| Crystal | Symmetry | Method | Shear modulus [GPa] | Young's modulus [GPa] |
|---|---|---|---|---|
| HfIr3OsSb4Ti3 | R3m | DFT-r2SCAN | 58 | 156 |
| Bi28K4Sn11Sr28 | P222 | r²SCAN+rVV10 | 13 | 33 |
| B2MoS4 | R-3m | r²SCAN+rVV10 | 45 | 107 |
| ClHP2Pt2S2 | Pc | DFT-r2SCAN | 22 | 53 |
| Cd5OS4 | I-4m2 | r²SCAN+rVV10 | 15 | 42 |
| Mo8BS16Cl3 | R32 | r²SCAN+rVV10 | 25 | 62 |
| B6IrMo2 | Cmcm | DFT-r2SCAN | 242 | 576 |
| Fe2NiO6Pd | R3 | r²SCAN+U | 86 | 228 |